Simulation summary

compound & case & method & remark & result \\
\hline
polar orthorhombic (Pca21) ZrO2 with La on 12.5% of the cation sites and W on 6.25% of the cation sites & stress-free, one quasi-random Zr26La4W2O64 cell, lowest unconstrained path found for polarization reversal in 32 formula units & DFT (r2SCAN) & not checked against measurements; the path passes a structure below both polar states; its saddle is one of uniform reversal & energy barrier for polarization reversal 0.7 meV per formula unit \\
wurtzite GaN co-doped with Li (12.5% of cation sites) and Zr (25% of cation sites) & stress-free, one quasi-random Ga30Zr12Li6N48 cell, uniform polarization reversal through the layered hexagonal structure & DFT (r2SCAN) & not checked against measurements & energy barrier for polarization reversal 155.1 meV per formula unit; total energy change on polarization reversal with the dopant configuration frozen -3.2 meV per formula unit; spontaneous polarization P$_{s}$ (half the switched charge along c) 108.8 μC/cm2 \\
wurtzite AlN with Mg on 8.33% of the cation sites and Si on 8.33% of the cation sites & (0001) film at 0% biaxial strain, one quasi-random Al40Mg4Si4N48 cell, lowest unconstrained path found for polarization reversal in 48 formula units & r2SCAN+rVV10 & not checked against measurements & energy barrier for polarization reversal 83.1 meV per formula unit \\
Hf$_{0.5}$Zr$_{0.5}$O$_{2}$:Mg (Pca2₁, 6.25% cation-site substitution, 3.12% of O sites vacant for charge balance) & (111) film at -2% biaxial strain, one quasi-random Hf15Zr15Mg2O62 cell, uniform polarization reversal through the tetragonal structure & HSE06 on r2SCAN+rVV10 geometries & not checked against measurements; the tetragonal structure is distorted & energy barrier for polarization reversal 20.2 meV per formula unit \\
wurtzite-structure AlN with 6.25% cation-site occupancy by hafnium and 2.08% charge-compensating metal-site vacancies & (0001) film at +3% biaxial strain, one quasi-random Al44Hf3N48 cell, lowest unconstrained path found for polarization reversal in 48 formula units & r2SCAN+rVV10 & not checked against measurements & energy barrier for polarization reversal 66.3 meV per formula unit \\
wurtzite AlN co-doped with Mg (6.25% of cation sites) and W (2.08% of cation sites) & stress-free, one quasi-random Al44Mg3WN48 cell, lowest unconstrained path found for polarization reversal in 48 formula units & r2SCAN+rVV10 & not checked against measurements & energy barrier for polarization reversal 76.9 meV per formula unit \\
Hf$_{0.5}$Zr$_{0.5}$O$_{2}$:Ga (Pca2₁, 12.5% cation-site substitution, 3.12% of O sites vacant for charge balance) & (111) film at +2% biaxial strain, one quasi-random Hf14Zr14Ga4O62 cell, uniform polarization reversal with oxygen crossing the cation planes, through Pbcm & HSE06 on r2SCAN+rVV10 geometries & not checked against measurements; the polar phase is strongly distorted; includes an atom's hop to another site & energy barrier for polarization reversal 161.8 meV per formula unit \\
polar orthorhombic (Pca21) Hf0.5Zr0.5O2 & (011) film at +2% biaxial strain, one quasi-random Hf16Zr16O64 cell, uniform polarization reversal through the tetragonal structure & r2SCAN+rVV10 & not checked against measurements; the tetragonal structure is distorted & energy barrier for polarization reversal 59.9 meV per formula unit; spontaneous polarization P$_{s}$ (half the switched charge along c) 48.1 μC/cm2; projection of the spontaneous electric polarisation onto the film normal 33.3 μC/cm2 \\
Hf$_{0.5}$Zr$_{0.5}$O$_{2}$:Er (Pca2₁, 6.25% cation-site substitution, 1.56% of O sites vacant for charge balance) & (111) film at +2% biaxial strain, one quasi-random Hf15Zr15Er2O63 cell, uniform polarization reversal through the tetragonal structure & DFT (PBEsol) & not checked against measurements & energy barrier for polarization reversal 30.7 meV per formula unit; total energy change on polarization reversal with the dopant configuration frozen 8.7 meV per formula unit; spontaneous polarization P$_{s}$ (half the switched charge along c) 44.2 μC/cm2 \\
wurtzite Zn0.67Mg0.33O with In on 12.5% of the cation sites and compensating vacancies on 6.25% of the cation sites & stress-free, one quasi-random Zn23Mg16In6O48 cell, uniform polarization reversal through the layered hexagonal structure & r2SCAN+rVV10 & not checked against measurements & energy barrier for polarization reversal 8.5 meV per formula unit; total energy change on polarization reversal with the dopant configuration frozen 1.0 meV per formula unit; spontaneous polarization P$_{s}$ (half the switched charge along c) 52.6 μC/cm2 \\
polar orthorhombic (Pca21) HfO2 with Y on 12.5% of the cation sites and compensating vacancies on 3.12% of the O sites & (111) film at -2% biaxial strain, one quasi-random Hf28Y4O62 cell, lowest unconstrained path found for polarization reversal in 32 formula units & DFT (r2SCAN) & not checked against measurements & energy barrier for polarization reversal 56.2 meV per formula unit \\
polar orthorhombic (Pca21) Hf0.5Zr0.5O2 with Mg on 3.12% of the cation sites and compensating vacancies on 1.56% of the O sites & (001) film at +3% biaxial strain, one quasi-random Zr16Hf15MgO63 cell, uniform polarization reversal with oxygen crossing the cation planes, through Pbcm & HSE06 on r2SCAN+rVV10 geometries & not checked against measurements & energy barrier for polarization reversal 195.5 meV per formula unit \\
wurtzite GaN co-doped with Li (8.33% of cation sites) and Zr (16.7% of cation sites) & stress-free, one quasi-random Ga36Zr8Li4N48 cell, lowest unconstrained path found for polarization reversal in 48 formula units & DFT (PBEsol) & not checked against measurements & energy barrier for polarization reversal 76.3 meV per formula unit \\
wurtzite GaN with Mg on 8.33% of the cation sites and Zr on 8.33% of the cation sites & (0001) film at +2% biaxial strain, one quasi-random Ga40Mg4Zr4N48 cell, uniform polarization reversal through the layered hexagonal structure & r2SCAN+rVV10 & not checked against measurements & energy barrier for polarization reversal 339.8 meV per formula unit; total energy change on polarization reversal with the dopant configuration frozen 1.4 meV per formula unit; spontaneous polarization P$_{s}$ (half the switched charge along c) 117.3 μC/cm2 \\
wurtzite GaN co-doped with Be (25% of cation sites) and Hf (25% of cation sites) & stress-free, one quasi-random Ga24Be12Hf12N48 cell, uniform polarization reversal through the layered hexagonal structure & DFT (LDA) & not checked against measurements & energy barrier for polarization reversal 211.7 meV per formula unit; total energy change on polarization reversal with the dopant configuration frozen 14.5 meV per formula unit; spontaneous polarization P$_{s}$ (half the switched charge along c) 110.0 μC/cm2 \\
o-HfO$_{2}$ (Pca21) with 12.5 cation % La filled layer by layer into adjacent cation planes stacked along [001] and compensating vacancies at 3.12% of the O positions & stress-free, Hf28La4O62 cell, lowest unconstrained path found for polarization reversal in 32 formula units & r2SCAN+rVV10 & not checked against measurements; the polar phase is strongly distorted & energy barrier for polarization reversal 104.8 meV per formula unit \\
HfO$_{2}$:(Mg,Nb) in the polar Pca2₁ phase, on 6.25% and 12.5% of cation sites respectively & stress-free, one quasi-random Hf26Nb4Mg2O64 cell, lowest unconstrained path found for polarization reversal in 32 formula units & HSE06 on r2SCAN+rVV10 geometries & not checked against measurements & energy barrier for polarization reversal 49.2 meV per formula unit \\
In-doped wurtzite GaN with In on 16.7% of cation sites & (0001) film at -3% biaxial strain, one quasi-random Ga40In8N48 cell, uniform polarization reversal through the layered hexagonal structure & DFT (r2SCAN) & not checked against measurements & energy barrier for polarization reversal 638.9 meV per formula unit; total energy change on polarization reversal with the dopant configuration frozen 0.2 meV per formula unit; spontaneous polarization P$_{s}$ (half the switched charge along c) 141.0 μC/cm2 \\
polar orthorhombic (Pca21) Hf0.25Zr0.75O2 with Ca on 3.12% of the cation sites and compensating vacancies on 1.56% of the O sites & stress-free, one quasi-random Zr24Hf7CaO63 cell, lowest unconstrained path found for polarization reversal in 32 formula units & r2SCAN+rVV10 & not checked against measurements & energy barrier for polarization reversal 32.7 meV per formula unit \\
Pca2₁ Hf$_{0.5}$Zr$_{0.5}$O$_{2}$ with 3.12% Y on cation sites and 1.56% F on anion sites & stress-free, one quasi-random Zr16Hf15YO63F cell, uniform polarization reversal through the tetragonal structure & DFT (r2SCAN) & not checked against measurements & energy barrier for polarization reversal 59.2 meV per formula unit; total energy change on polarization reversal with the dopant configuration frozen 4.3 meV per formula unit; spontaneous polarization P$_{s}$ (half the switched charge along c) 50.2 μC/cm2 \\
Hf$_{0.5}$Zr$_{0.5}$O$_{2}$:Lu (Pca2₁, 6.25% cation-site substitution, 1.56% of O sites vacant for charge balance) & (111) film at +2% biaxial strain, one quasi-random Hf15Zr15Lu2O63 cell, uniform polarization reversal with the polar and spacer layers swapping roles & DFT (LDA) & not checked against measurements & energy barrier for polarization reversal 26.9 meV per formula unit; total energy change on polarization reversal with the dopant configuration frozen 8.7 meV per formula unit; spontaneous polarization P$_{s}$ (half the switched charge along c) 46.4 μC/cm2 \\
Gd-doped wurtzite GaN with Gd on 33.3% of cation sites & (0001) film at +3% biaxial strain, one quasi-random Ga32Gd16N48 cell, lowest unconstrained path found for polarization reversal in 48 formula units & HSE06 on r2SCAN+rVV10 geometries & not checked against measurements & energy barrier for polarization reversal 41.8 meV per formula unit \\
wurtzite GaN co-doped with Mg (16.7% of cation sites) and Sn (16.7% of cation sites) & stress-free, one quasi-random Ga32Mg8Sn8N48 cell, uniform polarization reversal through the layered hexagonal structure & DFT (PBEsol) & not checked against measurements & energy barrier for polarization reversal 329.4 meV per formula unit; total energy change on polarization reversal with the dopant configuration frozen -1.1 meV per formula unit; spontaneous polarization P$_{s}$ (half the switched charge along c) 125.8 μC/cm2 \\
wurtzite GaN with Ca on 8.33% of the cation sites and Ti on 8.33% of the cation sites & (0001) film at +2% biaxial strain, one quasi-random Ga40Ca4Ti4N48 cell, uniform polarization reversal through the layered hexagonal structure & r2SCAN+rVV10 & not checked against measurements & energy barrier for polarization reversal 358.7 meV per formula unit; total energy change on polarization reversal with the dopant configuration frozen 9.6 meV per formula unit; spontaneous polarization P$_{s}$ (half the switched charge along c) 119.8 μC/cm2 \\